First-principles data

trigonal Al₅BSb₆ (P3m1); DFT (r2SCAN); volume per atom: 27.7 Å³ per atom
orthorhombic Hf₄CN₂ (Cmme), at p = 10 GPa; PW91; volume per atom: 13.2 Å³ per atom